PdAg6Cl8 (space group Fm-3m) by r2SCAN → density 5.11 g/cm³, cohesive energy 2.74 eV/atom
MnKRbF6 (space group F-43m) by r2SCAN+U → density 2.93 g/cm³, energy above competing phases 48 meV/atom
FeCsO2 (space group Pnma) by r2SCAN+U → density 4.86 g/cm³, energy above competing phases -108 meV/atom
Ti3B2 (space group P4/mbm) by r2SCAN → density 4.64 g/cm³, energy above competing phases 77 meV/atom, cohesive energy 5.92 eV/atom, states at Fermi level 0.52 per eV per atom
BeCN2 (space group P4_2/mmc) by PBE → density 1.42 g/cm³, energy above competing phases -18 meV/atom, cohesive energy 6.00 eV/atom
SrLiTeF (space group P4/nmm) by r2SCAN → density 4.53 g/cm³, cohesive energy 4.19 eV/atom
AgBS3 (space group Pna2_1) by r2SCAN → density 3.87 g/cm³, energy above competing phases 8 meV/atom, cohesive energy 3.89 eV/atom
Li3Y5W2B20 (space group Cmmm) by r2SCAN → density 5.58 g/cm³, cohesive energy 6.02 eV/atom, states at Fermi level 0.269 per eV per atom
TcMnF6 (space group R-3) by r2SCAN → density 4.08 g/cm³, energy above competing phases -99 meV/atom, cohesive energy 4.51 eV/atom
Sr2PtHfO6 (space group I4/m) by r2SCAN → density 8.27 g/cm³, energy above competing phases -14 meV/atom, cohesive energy 5.97 eV/atom
GaNi2Sc (space group P6_3/mmc) by PBE → density 6.57 g/cm³, energy above competing phases 4 meV/atom, cohesive energy 4.64 eV/atom, states at Fermi level 0.77 per eV per atom
TeOF2 (space group P4_1) by r2SCAN+rVV10 → density 5.14 g/cm³, cohesive energy 3.65 eV/atom